r2SCAN meta-GGA gives one impact of a neutral 25 eV Ar atom on H-terminated Si(111) with 7.8 H per nm² replaced by F (incident along the normal, on a line that passes 1.72 Å from F 1.6 Å above the top and 1.72 Å from Si at the top, slab at 0 K, at the moment of the greatest force on the projectile) (remark: not checked against measurements; one trajectory, not a mean) an E_pot relative to the resting slab plus the isolated projectile of 14.05 eV. HSE06 on r2SCAN geometries gives an extra Ag atom in amorphous SiO2 with one OH group to six Si (charge +2, Fermi level at mid-gap, mean over cells' lowest sites) (remark: not checked against measurements; the glass is a bond-switching model; an electronic state is unsure; this method may prefer other sites) an E_sol (ref. free Ag atom) of 2.75 eV.